reaction Al(CH3CH(CH2)CH3)Cl* → Al(CH3CH(CH2)CH3)* + Cl* on Al/Cu-terminated η2-CuAl(001) (axes b < c < a); optB88-vdW//rev-vdW-DF2 (remark: the same calculation in rev-vdW-DF2 missed its lab check); Ea from the adsorbed reactant 0.44 eV
rutile SnO2 in P42/mnm, Zn on Sn's site, charge +1, spin 3/2, about Cs symmetry, nucleus: Sn with 6 O at 2.00 to 2.16 Å, 2.16 Å from the atom with the most spin, mean of 2 alike; PBEsol on HSE06 geometries (remark: a lower, rearranged state exists; not a gapped ground state in this method); site spin magnetisation (Voronoi-cell integration) -0.007 electrons
amorphous indium gallium zinc oxide with an atomic ratio of In:Ga:Zn = 2:1:3, metal with a share of the trapped electrons at interstitial H (charge -1; with two electrons trapped on metals); HSE06 on r2SCAN geometries (remark: such values missed their lab check, which had only other elements; a learned potential made the glass; some sites may ionize in a larger cell; some sites aren't minima in HSE06; most sites include a lasting rearrangement of the glass; most sites are probably less stable than at charge +1); 29-site mean of the magnitude of C_Q = eQV_zz/h for In-115 where the atom in question is In 333 MHz; min abs(C_Q) for ¹¹⁵In over 29 sites where that atom is In 155 MHz; ¹¹⁵In nuclear quadrupole coupling constant C_Q (absolute value, maximum over 29 indium sites) 564 MHz; SD (1σ) of abs(C_Q) for ¹¹⁵In over 29 In sites 107 MHz; ¹¹⁵In NMR quadrupolar coupling magnitude abs(C_Q), averaged over the 6 sites with 3 In–O bonds each 306 MHz; ¹¹⁵In NMR quadrupolar coupling magnitude abs(C_Q), averaged over the 15 sites with 4 In–O bonds each 327 MHz
bixbyite Y2O3, Ti on the Y site (Ti_Y), on the Y site with 6 O neighbours at a mean 2.28 Å, net spin 1 μB at charge 0 and 2 μB at charge -1; HISS (remark: a lower electronic state was found; such values missed their lab check); vertical optical ionization energy, electron to the conduction band, initial charge state -1 2.09 eV
ferroelectric Pca2_1 Hf0.5Zr0.5O2(001) film sandwiched between Ta-terminated TaN(111) electrodes under short-circuit conditions, 8 cation planes thick, ordered alloy, rock-salt TaN strained to fit the film, abrupt single-domain model, polarization counted from cubic fluorite, with 1 O removed for each outermost cation at its top interface, polarized away from the top interface; TASK on r2SCAN+rVV10 geometries (remark: not checked against measurements; an electrode reconstructed in the reference capacitor); change in the top electron barrier on going from the stoichiometric to the off-stoichiometric interface 0.59 eV
elementary step SiI2CH3* → CH3* + SiI2* over Si/Ti-terminated C54-TiSi2(131) with lattice axes ordered a < b < c; RPBE//rev-vdW-DF2 (remark: only an estimate, as no saddle converged); Ea from the adsorbed reactant 1.38 eV
amorphous indium gallium zinc oxide with an atomic ratio of In:Ga:Zn = 3:1:1, In atom (bonded to 6 O; to 5 O without the defect; 3.31 Å from the defect) at an O vacancy with one H 3.4 Å away (charge -1; as H on metal; the missing O was bonded to 2 In, 1 Ga and 1 Zn; the metals nearest to the vacant site are In at 1.9 Å, In at 1.9 Å, In at 2.5 Å, Zn at 2.5 Å and Ga at 3.3 Å); r2SCAN meta-GGA (remark: such values missed their lab check, which had only other elements; a learned potential made the glass; metals trap two of the electrons, and in HSE06 such forms are almost never as stable as charge +1); ¹¹⁵In quadrupolar coupling constant C_Q -124 MHz; asymmetry parameter of the nuclear quadrupole interaction 0.34
AlN, Ca–Ti defect pair (Ca_Al–Ti_Al), charge -1, spin 1/2, about Cs symmetry, nucleus: N with 2 Al at 1.84 Å, 1 Ti at 1.90 Å and 1 Ca at 2.26 Å, 1.9 Å from the atom with the most spin; DD-PBE0 on HSE06 geometries; ¹⁴N isotropic hyperfine coupling constant -3.78 MHz; axial part b of the ¹⁴N hyperfine interaction (A∥ = a_iso + 2b) -0.71 MHz; ¹⁴N NQCC 0.60 MHz; site spin magnetisation (Voronoi-cell integration) -0.004 electrons
amorphous gallium-zinc oxide (2:1 Ga:Zn), Ga atom (bonded to 4 O; 3.13 Å from the defect) at an O vacancy holding two H (charge 0; as two H on metals; the missing O was bonded to 2 Ga and 1 Zn; nearest metals Ga at 1.7 Å, Ga at 1.9 Å, Zn at 2.0 Å, Zn at 3.0 Å and Ga at 3.1 Å); HSE06 on r2SCAN geometries (remark: such values missed their lab check; a learned potential made the glass; the sign means little, as η is near 1); ⁷¹Ga quadrupole coupling constant (C_Q) -13.2 MHz
4H-SiC in P6_3mc, Al–F defect pair (Al_Si–F_C), 4H polytype, charge +1, spin 1/2, on the hexagonal site of Si and the quasi-cubic site of C, about Cs symmetry, nucleus: Si with 4 C at 1.84 to 1.90 Å, 3.15 Å from the atom with the most spin; HSE06 hybrid DFT (remark: this charge is never the stable one); site spin magnetisation (Voronoi-cell integration) 0.019 electrons; PAW-sphere s spin population of the atom 0.010 electrons; local p-channel spin population (PAW-sphere projection) 0.003 electrons; d-projected spin magnetization within the atom's PAW sphere 0.001 electrons
c-BP, interstitial Cl atom (Cl_i), charge +1, no free-carrier scattering, 1e20 defects/cm³; r2SCAN + T-matrix and Boltzmann transport (remark: this method missed its lab check on dopants that give free carriers); phononic thermal conductivity kph at 200 K 298 W/m-K; phononic thermal conductivity kph at 400 K 147 W/m-K; phononic thermal conductivity kph at 600 K 106 W/m-K
amorphous In-Ga oxide (In:Ga = 1:1), Ga atom (bonded to 4 O at 1.81 to 1.88 Å), defect-free, quenched sample 6; r2SCAN meta-GGA (remark: such values missed their lab check; a learned potential made the glass); ⁷¹Ga quadrupole coupling constant (C_Q) -14.1 MHz; asymmetry parameter of the nuclear quadrupole interaction 0.72